Simulation summary

According to transition-state theory on rev-vdW-DF2//r2SCAN+rVV10 (no better than guessing on published processes), the initial uptake of bis(ethylcyclopentadienyl)ruthenium after the inhibitor benzenethiol (100 Pa; a layer with a one-molecule gap in each cell wherever it stays) on bare Ru(0001) versus methylated amorphous SiO2 (a model of SiOCH), with 2.8 Si-CH3 and 1.4 OH per nm² (precursor at 10 Pa) (remark: this method missed its lab check on sticking probabilities; first steps on ideal surfaces, not a film's selectivity; one patch of a glass that a learned potential made; the slab may have a lower form; this approach missed its lab check on selectivity; uptake on Ru(0001) may be too high; uptake on SiOCH may be too high) has a log10 of the ratio of the uptake rate on Ru(0001) to that on SiOCH at 350 °C of 13.1.